We ran RPBE-D3//r²SCAN+rVV10 on NO on α-cristobalite SiO2(101) with 2.4 trimethylsiloxy and 2.4 OH groups per nm² (coverage 0.61 per nm², intact) (remark: not checked against measurements; one of several forms of this termination; at best metastable, as a reacted form is lower in r2SCAN+rVV10) and found that its energy of adsorption, negative when adsorption is favorable is -0.20 eV.
When a free-standing 1.06 nm diameter [0001] nanowire of WC [P-6m2] (24 atoms per repeat, as W12C12, 300 K, current along the wire) is calculated with r2SCAN (remark: not checked against measurements; magnetic here, unlike the bulk, perhaps spuriously; functionals differ widely on its moments), the G_ball (ΔEF = -0.2 eV) is 4.24 G₀, the G_ball (ΔEF = -0.1 eV) is 4.57 G₀, the G_ball (ΔEF = +0.1 eV) is 8.75 G₀ and the G_ball (ΔEF = +0.2 eV) is 8.83 G₀.
When atomic Cl adsorbate/tetragonal WSi2(112) (Si-terminated) is calculated with optB88-vdW//rev-vdW-DF2 (remark: the same calculation in rev-vdW-DF2 missed its lab check), the Ead (negative = bound) is -3.80 eV and the ΔE_form (ref. HCl(g) and H2(g)) is -1.60 eV.
We ran HSE06 on polar orthorhombic ZrO2 with Ti substituting for 9.38% of the cations (stress-free, one quasi-random Zr29Ti3O64 cell) (remark: not checked against measurements) and found that its bulk modulus K (VRH) is 177 GPa and its isotropic aggregate shear modulus, (GV + GR)/2 is 94 GPa.
When the reaction Al(acac)(CH3)* → Al(CH3)* + acac* on Al-terminated θ-CuAl2(001) (acac: acetylacetonate) is calculated with rev-vdW-DF2 (remark: this method puts whole depositions too far uphill; the surface itself rearranges), the reaction energy at infinite separation of the adsorbed species is 0.58 eV.
We ran HSE06 + Boltzmann transport with a constant mean free path on Na [Im-3m] (r2SCAN structure) (remark: not checked against measurements) and found that its transverse orbital magnetoresistance ratio averaged over three axes for field times mean free path of 100 T nm is 0.00 %, its transverse orbital magnetoresistance ratio averaged over three axes for field times mean free path of 1000 T nm is 0.00 %, its longitudinal orbital MR ratio [ρ(B) − ρ(0)]/ρ(0) at Bℓ = 100 T nm, three-axis mean is 0.00 % and its longitudinal orbital MR ratio [ρ(B) − ρ(0)]/ρ(0) at Bℓ = 1000 T nm, three-axis mean is 0.00 %.
When an isolated pair of neutral P and Cs atoms (lowest electronic state found, relative to the separate atoms) is calculated with scalar-relativistic CCSD(T) (remark: not checked against measurements), the interaction potential at an internuclear distance of 0.45 Å is 1995.0 eV, the interaction potential at an internuclear distance of 0.5 Å is 1499.9 eV, the interaction potential at an internuclear distance of 0.6 Å is 896.7 eV, the interaction potential at an internuclear distance of 0.7 Å is 544.9 eV, the interaction potential at an internuclear distance of 0.8 Å is 347.1 eV and the interaction potential at an internuclear distance of 0.9 Å is 233.9 eV.
When gaseous SnF4(OH2)⁺ (doublet, in loosely held pieces, cation of: aquatetrafluorotin) is calculated with ωB97X-D3(BJ) (remark: DFT may falsely share the charge between the ion's pieces), the shortest Sn–F interatomic distance is 1.858 Å and the internuclear separation R(Sn–O) is 4.204 Å.